DFT results

r²SCAN gives YbMn4Al8 (I4/mmm) a volume scaling exponent of the magnetic moment of 1.43 and a B of 88.8 GPa.